Calculated properties

[r²SCAN] ZnPt3Mg2 (space group P-3m1): absorption cross section per particle volume (C_abs/V) for a small sphere immersed in water, 400 to 700 nm = 21 μm²/μm³, absorption cross section per particle volume (C_abs/V) for a small sphere immersed in water, 700 to 1350 nm = 4.4 μm²/μm³
[r2SCAN+U] NiCoTe2O6 (space group C2): C44 = 21.4 GPa, C55 = 36.3 GPa, C66 = 27.4 GPa, C15 = 2.6 GPa, C25 = 6.8 GPa, C35 = 5.1 GPa